First-principles data

Calculations on Al6Ca4O13 (I-43m) with r²SCAN+U yield an incompressibility of 101 GPa.